First-principles data

Ru-site Fe (Fe$_\text{Ru}$) in ruthenium boride RuB [Immm, orthorhombic] (6.25% Fe doping) was studied in r2SCAN meta-GGA, where its electronic DOS in a window of about ±0.4 eV centered on the Fermi energy equals 0.327 states/eV per atom.

Zr-site Lu (Lu$_\text{Zr}$) (site 2 of 2) in zirconium niobium tungsten carbide Zr$_{2}$Nb$_{2}$WC$_{5}$ [Cm, monoclinic] (1 in every 6 substituted) was studied in r2SCAN meta-GGA, where its length of lattice vector a equals 5.564 Å, its b-axis length equals 3.214 Å, its cell parameter along the c axis equals 13.26 Å, its ⟨d⟩ from the doped site to its 6 NNs equals 2.352 Å and its change in average atomic volume equals 0.390 %.